Within DFT (LDA), yttrium hexaboride (Pm-3m) (+3% uniaxial deformation along [111]) is found to have a density of electronic states g(E) within roughly 0.2 eV on either side of the Fermi level of 0.120 states/eV per atom.
Within DFT-PBEsol, Zr2GeAs3 (P-4m2) is found to have a minimum optical phonon frequency ω_min at the Γ point (imaginary modes negative) of 73.24 cm-1.